First-principles data

amorphous indium gallium oxide with an atomic In:Ga ratio of 3:1, O atom (bonded to 2 In and 1 Ga; 2.95 Å from the defect) at an O vacancy holding one H (charge +1; as H on metal; the missing O was bonded to 3 In and 1 Ga; nearest metals In at 2.1 Å, In at 2.4 Å, In at 2.5 Å, Ga at 3.2 Å and Ga at 3.4 Å) by r2SCAN (remark: not checked against measurements; a learned potential made the glass; includes a lasting rearrangement of the glass; without the cell's charged background, about 0.2 eV higher per unit of positive charge; with the core hole its sign may differ) => O 1s binding energy shift in the initial-state approximation, relative to the O mean in the pristine film -0.07 eV, initial-state oxygen 1s core-electron binding energy minus that of the same atom without the defect 0.10 eV
amorphous indium zinc oxide with an atomic In:Zn ratio of 5:1, O atom (bonded to 2 In and 1 Zn; 3.90 Å from the defect) at an O vacancy holding two H (charge 0; as two H on metals; the missing O was bonded to 3 In; nearest metals In at 2.0 Å, In at 2.1 Å, In at 2.3 Å, In at 2.8 Å and In at 3.3 Å) by r2SCAN (remark: not checked against measurements; a learned potential made the glass; with the core hole its sign may differ) => O 1s binding energy shift in the initial-state approximation, relative to the O mean in the pristine film -0.49 eV, initial-state oxygen 1s core-electron binding energy minus that of the same atom without the defect 0.03 eV
amorphous indium gallium oxide with an atomic In:Ga ratio of 1:1, O atom (bonded to 2 In and 1 Ga; 2.68 Å from the defect) at an O vacancy holding two H (charge 0; as two H on metals; the missing O was bonded to 1 In and 2 Ga; nearest metals Ga at 1.8 Å, In at 2.1 Å, Ga at 2.9 Å, Ga at 3.0 Å and Ga at 3.3 Å) by r2SCAN (remark: not checked against measurements; a learned potential made the glass; includes a lasting rearrangement of the glass; with the core hole its sign may differ) => O 1s binding energy shift in the initial-state approximation, relative to the O mean in the pristine film -0.36 eV, initial-state oxygen 1s core-electron binding energy minus that of the same atom without the defect -0.36 eV
a-InGaZnO₄ at a low density of 5.24 g/cm³, O atom (bonded to 2 Ga and 1 Zn; to 2 Ga and 2 Zn without the defect; 3.96 Å from the defect) at interstitial H (charge -1; as H on metal; nearest metals In at 1.8 Å, In at 1.9 Å, Zn at 2.8 Å, Zn at 3.0 Å and Zn at 3.3 Å) by r2SCAN (remark: not checked against measurements; a learned potential made the glass; usually not the lowest form at this charge; includes a lasting rearrangement of the glass; without the cell's charged background, about 0.2 eV higher per unit of positive charge; with the core hole its sign may differ) => O 1s binding energy shift in the initial-state approximation, relative to the O mean in the pristine film 0.35 eV, initial-state oxygen 1s core-electron binding energy minus that of the same atom without the defect -0.31 eV
amorphous In-Ga-Zn oxide (In:Ga:Zn = 3:1:1), O atom (bonded to 1 In, 1 Ga and 1 Zn; 2.38 Å from the defect) at an O vacancy holding two H (charge 0; as two H on metals; the missing O was bonded to 1 In and 3 Zn; nearest metals Zn at 1.9 Å, Zn at 2.1 Å, In at 2.1 Å, Zn at 2.8 Å and Zn at 3.3 Å) by r2SCAN (remark: not checked against measurements; a learned potential made the glass; with the core hole its sign may differ) => O 1s binding energy shift in the initial-state approximation, relative to the O mean in the pristine film 0.07 eV, initial-state oxygen 1s core-electron binding energy minus that of the same atom without the defect -0.15 eV
amorphous gallium zinc oxide with an atomic Ga:Zn ratio of 1:2, O atom (bonded to 1 Ga and 3 Zn; 2.60 Å from the defect) at an O vacancy (charge +2; the missing O was bonded to 1 Ga and 3 Zn; nearest metals Ga at 2.1 Å, Zn at 2.2 Å, Zn at 2.4 Å, Zn at 3.1 Å and Zn at 3.1 Å) by r2SCAN (remark: not checked against measurements; a learned potential made the glass; without the cell's charged background, about 0.2 eV higher per unit of positive charge; with the core hole its sign may differ) => O 1s binding energy shift in the initial-state approximation, relative to the O mean in the pristine film 0.65 eV, initial-state oxygen 1s core-electron binding energy minus that of the same atom without the defect 0.48 eV
amorphous indium gallium oxide with an atomic In:Ga ratio of 1:2, O atom (bonded to 4 Ga; 3.38 Å from the defect) at interstitial H (charge -1; as H on metal; nearest metals Ga at 1.5 Å, Ga at 2.2 Å, Ga at 2.8 Å, Ga at 3.1 Å and Ga at 3.7 Å) by r2SCAN (remark: not checked against measurements; a learned potential made the glass; usually not the lowest form at this charge; includes a lasting rearrangement of the glass; without the cell's charged background, about 0.2 eV higher per unit of positive charge; with the core hole its sign may differ) => O 1s binding energy shift in the initial-state approximation, relative to the O mean in the pristine film -0.05 eV, initial-state oxygen 1s core-electron binding energy minus that of the same atom without the defect -0.05 eV
amorphous In-Zn oxide (In:Zn = 1:3), O atom (bonded to 1 In and 3 Zn; 3.58 Å from the defect) at an O vacancy (charge +2; the missing O was bonded to 2 In and 2 Zn; nearest metals In at 2.1 Å, Zn at 2.6 Å, Zn at 2.6 Å, In at 2.7 Å and Zn at 3.2 Å) by r2SCAN (remark: not checked against measurements; a learned potential made the glass; includes a lasting rearrangement of the glass; without the cell's charged background, about 0.2 eV higher per unit of positive charge; with the core hole its sign may differ) => O 1s binding energy shift in the initial-state approximation, relative to the O mean in the pristine film 0.06 eV, initial-state oxygen 1s core-electron binding energy minus that of the same atom without the defect -0.38 eV
amorphous indium zinc oxide with an atomic In:Zn ratio of 1:2, O atom (bonded to 3 In and 1 Zn; 3.25 Å from the defect) at an O vacancy (charge 0; the missing O was bonded to 3 In and 1 Zn; nearest metals In at 1.2 Å, Zn at 2.1 Å, In at 2.3 Å, In at 3.1 Å and In at 3.2 Å) by r2SCAN (remark: not checked against measurements; a learned potential made the glass; the structure isn't a minimum in HSE06; with the core hole its sign may differ) => O 1s binding energy shift in the initial-state approximation, relative to the O mean in the pristine film 0.34 eV, initial-state oxygen 1s core-electron binding energy minus that of the same atom without the defect 0.17 eV
amorphous In-Ga-Zn-O (In:Ga:Zn = 4:2:3), O atom (bonded to 2 In and 2 Zn; 3.20 Å from the defect) at an O vacancy (charge +2; the missing O was bonded to 2 In and 2 Zn; nearest metals In at 2.2 Å, Zn at 2.3 Å, Zn at 2.4 Å, In at 2.5 Å and In at 3.4 Å) by r2SCAN (remark: not checked against measurements; a learned potential made the glass; without the cell's charged background, about 0.2 eV higher per unit of positive charge; with the core hole its sign may differ) => O 1s binding energy shift in the initial-state approximation, relative to the O mean in the pristine film -0.07 eV, initial-state oxygen 1s core-electron binding energy minus that of the same atom without the defect 0.19 eV
amorphous In-Ga-Zn oxide (In:Ga:Zn = 3:1:2), O atom (bonded to 2 In and 2 Zn; 2.37 Å from the defect) at interstitial H (charge -1; as H on metal; nearest metals In at 1.7 Å, Zn at 2.4 Å, Zn at 2.4 Å, Zn at 2.5 Å and In at 2.8 Å) by r2SCAN (remark: not checked against measurements; a learned potential made the glass; usually not the lowest form at this charge; without the cell's charged background, about 0.2 eV higher per unit of positive charge; with the core hole its sign may differ) => O 1s binding energy shift in the initial-state approximation, relative to the O mean in the pristine film -0.76 eV, initial-state oxygen 1s core-electron binding energy minus that of the same atom without the defect -0.64 eV
amorphous In-Ga-Zn-O (In:Ga:Zn = 2:1:2), O atom (bonded to 1 In, 1 Ga and 1 Zn; 2.84 Å from the defect) at interstitial H (charge -1; as H on metal; nearest metals Zn at 1.7 Å, Zn at 1.7 Å, In at 2.7 Å, In at 3.2 Å and Zn at 3.4 Å) by r2SCAN (remark: not checked against measurements; a learned potential made the glass; usually not the lowest form at this charge; without the cell's charged background, about 0.2 eV higher per unit of positive charge; with the core hole its sign may differ) => O 1s binding energy shift in the initial-state approximation, relative to the O mean in the pristine film -0.30 eV, initial-state oxygen 1s core-electron binding energy minus that of the same atom without the defect -0.06 eV
amorphous In-Ga-Zn-O (In:Ga:Zn = 1:1:4), O atom (bonded to 1 In, 1 Ga and 1 Zn; 3.03 Å from the defect) at an O vacancy holding two H (charge 0; as two H on metals; the missing O was bonded to 2 Ga and 1 Zn; nearest metals Zn at 1.9 Å, Ga at 1.9 Å, Ga at 2.1 Å, Ga at 3.0 Å and Ga at 3.1 Å) by r2SCAN (remark: not checked against measurements; a learned potential made the glass; includes a lasting rearrangement of the glass; with the core hole its sign may differ) => O 1s binding energy shift in the initial-state approximation, relative to the O mean in the pristine film -0.19 eV, initial-state oxygen 1s core-electron binding energy minus that of the same atom without the defect 0.11 eV
amorphous In-Ga-Zn oxide (In:Ga:Zn = 1:3:6), O atom (bonded to 2 Ga and 2 Zn; 2.83 Å from the defect) at interstitial H (charge -1; as H on metal; nearest metals Ga at 1.6 Å, Zn at 1.9 Å, Ga at 2.5 Å, Zn at 3.2 Å and Zn at 3.5 Å) by r2SCAN (remark: not checked against measurements; a learned potential made the glass; usually not the lowest form at this charge; without the cell's charged background, about 0.2 eV higher per unit of positive charge; with the core hole its sign may differ) => O 1s binding energy shift in the initial-state approximation, relative to the O mean in the pristine film 0.15 eV, initial-state oxygen 1s core-electron binding energy minus that of the same atom without the defect -0.25 eV
amorphous In-Ga-Zn-O (In:Ga:Zn = 1:2:1), O atom (bonded to 1 In, 2 Ga and 1 Zn; 2.53 Å from the defect) at interstitial H (charge +1; as a hydroxyl; nearest metals Ga at 2.4 Å, Ga at 2.4 Å, Zn at 2.4 Å, Ga at 2.7 Å and Zn at 2.8 Å) by r2SCAN (remark: not checked against measurements; a learned potential made the glass; without the cell's charged background, about 0.2 eV higher per unit of positive charge; with the core hole its sign may differ) => O 1s binding energy shift in the initial-state approximation, relative to the O mean in the pristine film 0.31 eV, initial-state oxygen 1s core-electron binding energy minus that of the same atom without the defect 0.32 eV
amorphous In-Ga-Zn-O (In:Ga:Zn = 5:1:6), O atom (bonded to 1 In, 1 Ga and 1 Zn; 2.92 Å from the defect) at an O vacancy holding two H (charge +2; as one H on metal and a hydroxyl; the missing O was bonded to 2 In and 1 Ga; nearest metals Ga at 1.7 Å, In at 2.1 Å, Zn at 3.2 Å, In at 3.3 Å and Zn at 3.4 Å) by r2SCAN (remark: not checked against measurements; a learned potential made the glass; without the cell's charged background, about 0.2 eV higher per unit of positive charge; with the core hole its sign may differ) => O 1s binding energy shift in the initial-state approximation, relative to the O mean in the pristine film 0.29 eV, initial-state oxygen 1s core-electron binding energy minus that of the same atom without the defect -0.14 eV
amorphous In-Ga-Zn-O (In:Ga:Zn = 2:2:1), O atom (bonded to 2 In and 2 Ga; 3.05 Å from the defect) at interstitial H (charge -1; as a hydroxyl; nearest metals Zn at 2.3 Å, Ga at 2.4 Å, Ga at 2.4 Å, In at 2.8 Å and In at 2.9 Å) by r2SCAN (remark: not checked against measurements; a learned potential made the glass; it may ionize in a larger cell; metals trap two of the electrons, and in HSE06 such forms are almost never as stable as charge +1; without the cell's charged background, about 0.2 eV higher per unit of positive charge; with the core hole its sign may differ) => O 1s binding energy shift in the initial-state approximation, relative to the O mean in the pristine film -0.03 eV, initial-state oxygen 1s core-electron binding energy minus that of the same atom without the defect -0.45 eV
am-In₂O₃, O atom (bonded to 3 In; 3.74 Å from the defect) at interstitial H (charge -1; as a hydroxyl; nearest metals In at 2.4 Å, In at 2.5 Å, In at 2.6 Å, In at 2.8 Å and In at 3.1 Å) by r2SCAN (remark: not checked against measurements; a learned potential made the glass; the structure isn't a minimum in HSE06; metals trap two of the electrons, and in HSE06 such forms are almost never as stable as charge +1; includes a lasting rearrangement of the glass; without the cell's charged background, about 0.2 eV higher per unit of positive charge; with the core hole its sign may differ) => O 1s binding energy shift in the initial-state approximation, relative to the O mean in the pristine film -0.22 eV, initial-state oxygen 1s core-electron binding energy minus that of the same atom without the defect 0.30 eV
amorphous In-Ga-Zn-O (In:Ga:Zn = 2:1:1), O atom (bonded to 3 In and 1 Zn; 3.49 Å from the defect) at an O vacancy holding two H (charge +2; as one H on metal and a hydroxyl; the missing O was bonded to 2 In and 2 Zn; nearest metals Zn at 1.9 Å, In at 2.2 Å, In at 2.2 Å, Zn at 2.6 Å and Zn at 3.5 Å) by r2SCAN (remark: not checked against measurements; a learned potential made the glass; without the cell's charged background, about 0.2 eV higher per unit of positive charge; with the core hole its sign may differ) => O 1s binding energy shift in the initial-state approximation, relative to the O mean in the pristine film 0.63 eV, initial-state oxygen 1s core-electron binding energy minus that of the same atom without the defect 0.13 eV
amorphous Ga2O3, O atom (bonded to 3 Ga; 2.27 Å from the defect) at an O vacancy (charge +2; the missing O was bonded to 3 Ga; nearest metals Ga at 1.7 Å, Ga at 2.0 Å, Ga at 2.0 Å, Ga at 3.0 Å and Ga at 3.5 Å) by r2SCAN (remark: not checked against measurements; a learned potential made the glass; includes a lasting rearrangement of the glass; without the cell's charged background, about 0.2 eV higher per unit of positive charge; with the core hole its sign may differ) => O 1s binding energy shift in the initial-state approximation, relative to the O mean in the pristine film 1.01 eV, initial-state oxygen 1s core-electron binding energy minus that of the same atom without the defect 0.44 eV
amorphous In-Ga-Zn-O (In:Ga:Zn = 2:3:1), O atom (neighbours Ga at 1.85 Å (which has 4 O), Zn at 1.98 Å (5 O), In at 2.07 Å (4 O)), melt-quench model no. 2, without defects by r2SCAN (remark: not checked against measurements; a learned potential made the glass) => O 1s binding energy shift in the initial-state approximation, relative to the O mean in the pristine film 0.58 eV
amorphous gallium zinc oxide with an atomic Ga:Zn ratio of 5:1, O atom (bonded to 3 Ga; 3.48 Å from the defect) at interstitial H (charge -1; as a hydroxyl; nearest metals Zn at 2.4 Å, Ga at 2.4 Å, Ga at 2.9 Å, Ga at 3.1 Å and Ga at 3.6 Å) by r2SCAN (remark: not checked against measurements; a learned potential made the glass; metals trap two of the electrons, and in HSE06 such forms are almost never as stable as charge +1; includes a lasting rearrangement of the glass; without the cell's charged background, about 0.2 eV higher per unit of positive charge; with the core hole its sign may differ) => O 1s binding energy shift in the initial-state approximation, relative to the O mean in the pristine film 0.59 eV, initial-state oxygen 1s core-electron binding energy minus that of the same atom without the defect 0.02 eV
amorphous In-Ga-Zn-O (In:Ga:Zn = 2:1:3), O atom (bonded to 2 In and 2 Zn; 2.44 Å from the defect) at an O vacancy holding one H (charge +1; as H on metal; the missing O was bonded to 2 In and 2 Zn; nearest metals In at 1.9 Å, Zn at 1.9 Å, In at 2.4 Å, Zn at 2.4 Å and Zn at 3.7 Å) by r2SCAN (remark: not checked against measurements; a learned potential made the glass; without the cell's charged background, about 0.2 eV higher per unit of positive charge; with the core hole its sign may differ) => O 1s binding energy shift in the initial-state approximation, relative to the O mean in the pristine film 0.28 eV, initial-state oxygen 1s core-electron binding energy minus that of the same atom without the defect 0.33 eV
amorphous In-Ga-Zn-O (In:Ga:Zn = 1:3:2), O atom (bonded to 2 Ga and 1 Zn; 3.80 Å from the defect) at interstitial H (charge -1; as a hydroxyl; nearest metals Ga at 2.3 Å, Zn at 2.6 Å, Ga at 2.7 Å, Zn at 2.9 Å and Zn at 3.3 Å) by r2SCAN (remark: not checked against measurements; a learned potential made the glass; metals trap two of the electrons, and in HSE06 such forms are almost never as stable as charge +1; without the cell's charged background, about 0.2 eV higher per unit of positive charge; with the core hole its sign may differ) => O 1s binding energy shift in the initial-state approximation, relative to the O mean in the pristine film 0.08 eV, initial-state oxygen 1s core-electron binding energy minus that of the same atom without the defect 0.06 eV
amorphous In-Ga-Zn-O (In:Ga:Zn = 4:1:1), O atom (bonded to 3 In and 1 Ga; 2.73 Å from the defect) at an O vacancy holding two H (charge 0; as two H on metals; the missing O was bonded to 2 In, 1 Ga and 1 Zn; nearest metals Ga at 2.0 Å, In at 2.4 Å, Zn at 2.4 Å, In at 2.5 Å and In at 3.2 Å) by r2SCAN (remark: not checked against measurements; a learned potential made the glass; with the core hole its sign may differ) => O 1s binding energy shift in the initial-state approximation, relative to the O mean in the pristine film 0.78 eV, initial-state oxygen 1s core-electron binding energy minus that of the same atom without the defect 0.03 eV
amorphous gallium zinc oxide with an atomic Ga:Zn ratio of 1:1, O atom (bonded to 2 Ga and 2 Zn; 3.81 Å from the defect) at interstitial H (charge +1; as a hydroxyl; nearest metals Ga at 2.4 Å, Ga at 2.6 Å, Zn at 2.6 Å, Zn at 2.6 Å and Zn at 2.6 Å) by r2SCAN (remark: not checked against measurements; a learned potential made the glass; includes a lasting rearrangement of the glass; without the cell's charged background, about 0.2 eV higher per unit of positive charge; with the core hole its sign may differ) => O 1s binding energy shift in the initial-state approximation, relative to the O mean in the pristine film 0.16 eV, initial-state oxygen 1s core-electron binding energy minus that of the same atom without the defect 0.22 eV
amorphous indium gallium oxide with an atomic In:Ga ratio of 1:5, O atom (bonded to 1 In and 2 Ga; 2.81 Å from the defect) at interstitial H (charge -1; as H on metal; nearest metals Ga at 1.6 Å, In at 2.5 Å, Ga at 3.0 Å, Ga at 3.2 Å and Ga at 3.5 Å) by r2SCAN (remark: not checked against measurements; a learned potential made the glass; usually not the lowest form at this charge; without the cell's charged background, about 0.2 eV higher per unit of positive charge; with the core hole its sign may differ) => O 1s binding energy shift in the initial-state approximation, relative to the O mean in the pristine film -0.11 eV, initial-state oxygen 1s core-electron binding energy minus that of the same atom without the defect -0.12 eV
amorphous indium zinc oxide with an atomic In:Zn ratio of 1:1, O atom (bonded to 3 In and 1 Zn; 3.54 Å from the defect) at interstitial H (charge +1; as a hydroxyl; nearest metals In at 2.5 Å, In at 2.6 Å, In at 2.9 Å, In at 3.2 Å and Zn at 3.2 Å) by r2SCAN (remark: not checked against measurements; a learned potential made the glass; includes a lasting rearrangement of the glass; without the cell's charged background, about 0.2 eV higher per unit of positive charge; with the core hole its sign may differ) => O 1s binding energy shift in the initial-state approximation, relative to the O mean in the pristine film -0.01 eV, initial-state oxygen 1s core-electron binding energy minus that of the same atom without the defect 0.03 eV
amorphous In-Ga-Zn-O (In:Ga:Zn = 1:1:2), O atom (bonded to 1 Ga and 3 Zn; 2.74 Å from the defect) at an O vacancy holding one H (charge +1; as H on metal; the missing O was bonded to 1 In and 2 Zn; nearest metals Zn at 1.8 Å, In at 2.0 Å, Zn at 2.8 Å, Zn at 2.9 Å and Zn at 3.0 Å) by r2SCAN (remark: not checked against measurements; a learned potential made the glass; without the cell's charged background, about 0.2 eV higher per unit of positive charge; with the core hole its sign may differ) => O 1s binding energy shift in the initial-state approximation, relative to the O mean in the pristine film 0.56 eV, initial-state oxygen 1s core-electron binding energy minus that of the same atom without the defect 0.20 eV
amorphous In-Ga-Zn-O (In:Ga:Zn = 5:1:3), O atom (bonded to 3 In and 1 Zn; 3.25 Å from the defect) at an O vacancy holding one H (charge +1; as H on metal; the missing O was bonded to 3 In and 1 Zn; nearest metals In at 1.9 Å, In at 2.5 Å, In at 2.5 Å, Zn at 2.6 Å and In at 3.3 Å) by r2SCAN (remark: not checked against measurements; a learned potential made the glass; includes a lasting rearrangement of the glass; without the cell's charged background, about 0.2 eV higher per unit of positive charge; with the core hole its sign may differ) => O 1s binding energy shift in the initial-state approximation, relative to the O mean in the pristine film 0.22 eV, initial-state oxygen 1s core-electron binding energy minus that of the same atom without the defect -0.04 eV
amorphous In-Ga-Zn-O (In:Ga:Zn = 10:1:1), O atom (bonded to 3 In and 1 Zn; 2.86 Å from the defect) at an O vacancy holding two H (charge +2; as one H on metal and a hydroxyl; the missing O was bonded to 3 In and 1 Zn; nearest metals In at 1.9 Å, In at 2.3 Å, Zn at 2.6 Å, In at 2.8 Å and In at 3.4 Å) by r2SCAN (remark: not checked against measurements; a learned potential made the glass; without the cell's charged background, about 0.2 eV higher per unit of positive charge; with the core hole its sign may differ) => O 1s binding energy shift in the initial-state approximation, relative to the O mean in the pristine film -0.02 eV, initial-state oxygen 1s core-electron binding energy minus that of the same atom without the defect 0.26 eV